First-principles data

substitutional P atom in the top layer of Nb(110) by rev-vdW-DF2 => signed vertical distance of P above the clean slab's top atoms -0.25 Å, P off-centering distance 0.25 Å, nearest-neighbor P–Nb distance 2.62 Å, Bader effective charge of P -1.20 e, maximum relaxation distance of any host atom 0.07 Å
P in place of one Ni atom 4.0 Å below the Ni/Si-terminated NiSi(111) surface, axes b < a < c by rev-vdW-DF2 => signed vertical distance of P above the clean slab's top atoms -4.02 Å, P off-centering distance 0.38 Å, nearest-neighbor P–Si distance 2.29 Å, nearest-neighbor P–Ni distance 2.48 Å, Bader effective charge of P -1.12 e, maximum relaxation distance of any host atom 0.37 Å
Si-terminated ZrSi2(021) with one Zr atom 1.1 Å below the surface replaced by P, axes c < a < b, P relaxes off the site by rev-vdW-DF2 (remark: a whole plane shifted sideways, so it may depend on the slab's size; metastable, as a structure with a displaced host atom lies lower) => signed vertical distance of P above the clean slab's top atoms -1.12 Å, P off-centering distance 0.99 Å, nearest-neighbor P–Si distance 2.26 Å, Bader effective charge of P -1.20 e, maximum relaxation distance of any host atom 1.16 Å
substitutional P at a site 4.6 Å below the Ru(10-10) surface by rev-vdW-DF2 => signed vertical distance of P above the clean slab's top atoms -4.65 Å, P off-centering distance 0.06 Å, nearest-neighbor P–Ru distance 2.60 Å, Bader effective charge of P -0.27 e, maximum relaxation distance of any host atom 0.04 Å
P in place of one Co atom 3.8 Å below the Co/Si-terminated CoSi2(110) surface by rev-vdW-DF2 => signed vertical distance of P above the clean slab's top atoms -3.72 Å, P off-centering distance 0.08 Å, nearest-neighbor P–Si distance 2.46 Å, Bader effective charge of P -1.39 e, maximum relaxation distance of any host atom 0.29 Å
substitutional P at a site 1.4 Å below the Mo(100) surface by rev-vdW-DF2 => signed vertical distance of P above the clean slab's top atoms -1.84 Å, P off-centering distance 0.40 Å, nearest-neighbor P–Mo distance 2.43 Å, Bader effective charge of P -0.81 e, maximum relaxation distance of any host atom 0.56 Å
substitutional P at a site 1.8 Å below the Rh(100) surface by rev-vdW-DF2 (remark: metastable, as the impurity lies lower away from the site) => signed vertical distance of P above the clean slab's top atoms -1.15 Å, P off-centering distance 0.68 Å, nearest-neighbor P–Rh distance 2.30 Å, Bader effective charge of P 0.21 e, maximum relaxation distance of any host atom 0.10 Å
substitutional P at a lattice site 3.4 Å below the ferromagnetic Ni(100) surface by rev-vdW-DF2 => signed vertical distance of P above the clean slab's top atoms -3.48 Å, P off-centering distance 0.03 Å, nearest-neighbor P–Ni distance 2.44 Å, Bader effective charge of P -0.24 e, change in the slab's magnetic moment -2.5 μB, maximum relaxation distance of any host atom 0.02 Å